Crystal	Symmetry	Functional	Optical absorption edge at 1 μm⁻¹ (direct transitions only) [eV]	Calculated absorption onset relative to the band gap [eV]	Optical absorption edge at 10 μm⁻¹ (direct transitions only) [eV]	Absorption coefficient at 589 nm from direct transitions [per μm]	Ideal PCE at 0.5 μm absorber thickness (direct transitions only) [%]
orthorhombic lead manganese tungstate	Pnma	r2SCAN+U shifted to the HSE06 gap	3.21	0.14	3.83	0.00	2.6
KBi(SO$_4$)$_2$	R32	r2SCAN shifted to the HSE06 gap + SOC	4.67	0.06	4.67	0.00	0.0
Bi2SiO5	C2/c	r2SCAN shifted to the HSE06 gap	4.28	0.06	4.61	0.00	0.0
TlSrIO$_6$	P-31c	r2SCAN shifted to the HSE06 gap	4.01	0.74	4.67	0.00	0.5
CaP$_2$O$_6$ (calcium metaphosphate)	Cc	r2SCAN shifted to the HSE06 gap	8.27	0.57	9.25	0.00	0.0
Cs$_2$SrFeBr$_6$	C2/m	r2SCAN+U+rVV10 shifted to the HSE06 gap	4.18	0.33	5.94	0.00	0.0
C6H4CdNO5P	P21/c	r2SCAN+rVV10 shifted to the HSE06 gap	4.27	0.37	4.63	0.00	0.0
C$_2$H$_2$Cs$_2$N$_{10}$	P2$_1$2$_1$2$_1$	r2SCAN+rVV10 shifted to the HSE06 gap	5.45	0.05	5.69	0.00	0.0
K$_2$HgSnS$_4$	C2	r2SCAN+rVV10 shifted to the HSE06 gap	3.16	0.41	3.66	0.00	2.8
BaMg$_2$Zr$_2$O$_7$	I4/mmm	r2SCAN shifted to the HSE06 gap	5.26	0.57	5.83	0.00	0.0
alpha-ZnC$_2$O$_4$·2H$_2$O	-	r2SCAN+rVV10 shifted to the HSE06 gap	5.53	0.47	6.51	0.00	0.0
NbVO$_5$	P2$_1$/c	r2SCAN shifted to the HSE06 gap	3.68	0.30	4.01	0.00	0.8
LiMnPO4	Pnma	r2SCAN+U shifted to the HSE06 gap	6.15	0.80	7.42	0.00	0.0
Ca$_2$GeBr$_6$	P-31m	r2SCAN+rVV10 shifted to the HSE06 gap	4.27	0.03	4.54	0.00	0.0
FrRb$_2$I$_3$	P-3m1	r2SCAN+rVV10 shifted to the HSE06 gap	4.76	0.03	5.55	0.00	0.0
TiO$_2$ (titanium(IV) oxide)	Pnma	r2SCAN shifted to the HSE06 gap	4.96	0.19	5.08	0.00	0.0
RbKMgCl4	I4mm	r2SCAN+rVV10 shifted to the HSE06 gap	6.62	0.26	7.27	0.00	0.0
C$_3$H$_6$N$_8$O	P2$_1$/c	r2SCAN+rVV10 shifted to the HSE06 gap	4.35	0.00	4.37	0.00	0.0
K$_3$Mg$_2$F$_7$	I4/mmm	r2SCAN shifted to the HSE06 gap	9.22	0.21	9.75	0.00	0.0
Tl$_2$BaP$_4$O$_{12}$	I-4	r2SCAN shifted to the HSE06 gap	5.97	0.36	6.02	0.00	0.0
NbO$_2$F (niobium dioxide fluoride)	Amm2	r2SCAN shifted to the HSE06 gap	3.76	0.59	3.83	0.00	0.4
CaNb$_2$O$_6$ (calcium metaniobate)	C2/m	r2SCAN shifted to the HSE06 gap	5.64	0.37	5.91	0.00	0.0
Hf$_2$ON$_2$	Cc	r2SCAN shifted to the HSE06 gap	3.59	0.02	3.84	0.00	0.9
Cs$_2$Rb$_4$Be$_2$O$_5$	C2/m	r2SCAN shifted to the HSE06 gap	4.32	0.53	5.17	0.00	0.0